Q: What does r2SCAN molecular dynamics give for a recoiling C atom in SiC in P63mc (4H polytype, on one of the polytype's inequivalent sites, bonded to 4 Si, 192-atom cell at 0 K, kicked along [0.01 0.04 -0.05 1], 69° from pointing at a bonded neighbour, on a line that passes 0.1 Å from the Si atom 3.1 Å ahead)?
A: The peak kinetic energy of any non-PKA atom (35.7 eV recoil) is 14.6 eV, the peak kinetic energy of any non-PKA atom (42.8 eV recoil) is 19.9 eV, the peak kinetic energy of any non-PKA atom (51.4 eV recoil) is 26.1 eV, the peak kinetic energy of any non-PKA atom (61.6 eV recoil) is 34.0 eV, the peak kinetic energy of any non-PKA atom (67.5 eV recoil) is 38.2 eV and the peak kinetic energy of any non-PKA atom (74 eV recoil) is 43.2 eV.

Q: What does r2SCAN molecular dynamics give for the N PKA in boron nitride (h-BN structure, bonded to 3 B, 192-atom cell, 0 K, r2SCAN+rVV10 lattice parameters, PKA direction [0 -1 1 0.32] in four-index notation, 63° off-bond, 1.2 Å impact parameter on the B atom 2.6 Å ahead)?
A: The peak kinetic energy of any non-PKA atom (11.9 eV recoil) is 0.6 eV, the peak kinetic energy of any non-PKA atom (14.3 eV recoil) is 0.9 eV, the peak kinetic energy of any non-PKA atom (17.2 eV recoil) is 1.3 eV, the peak kinetic energy of any non-PKA atom (20.6 eV recoil) is 1.7 eV, the peak kinetic energy of any non-PKA atom (22.6 eV recoil) is 2.1 eV and the peak kinetic energy of any non-PKA atom (24.8 eV recoil) is 1.3 eV.